{"formula": "TiMoGe", "sg": "Pmm2", "xc": "WC", "remark": "doubtful: it includes the strain energy of another functional's geometry", "formation energy [eV per atom]": -0.45}
{"formula": "orthorhombic intermetallic WNi₂", "sg": "#71", "xc": "WC", "density of states within about 0.2 eV of the Fermi level [states/eV per atom]": 0.605, "mean Fermi velocity [10⁵ m/s]": 4.140}
{"formula": "cubic potassium barium mercury arsenide (KBaHgAs)", "sg": "#216", "xc": "PBEsol", "remark": "doubtful", "mean electronic relative permittivity": 18.53, "long-wavelength refractive index (mean over directions)": 4.305}
{"formula": "tetragonal Ba₂Mg₂OP₂", "sg": "#139", "xc": "SCAN", "calculated smallest direct gap [eV]": 0.797}
{"formula": "trigonal barium calcium antimonide (BaCa₂Sb₂)", "sg": "#164", "xc": "r2SCAN", "volume [Å³ per atom]": 39.2}
{"formula": "Li2InGaSe4", "sg": "I-4", "case": "+1% uniaxial strain along [001]", "xc": "DD-r2SCANH", "calculated smallest direct gap [eV]": 3.425}
{"formula": "tetragonal As₂Ca₂SSr₂", "sg": "#139", "xc": "HSE06", "density [g/cm³]": 3.436, "mean distance to the nearest neighbour [Å]": 2.820, "lattice constant a [Å]": 5.090, "lattice constant c [Å]": 16.31, "mean distance from the As site to its 9 nearest neighbours [Å]": 3.456}
{"formula": "orthorhombic barium telluride (BaTe₃)", "sg": "#63", "xc": "PET-OMAD-S (machine-learned potential)", "remark": "doubtful: it relaxed to a cell whose proportions differ from the given one's by over 8%", "volume [Å³ per atom]": 37.1}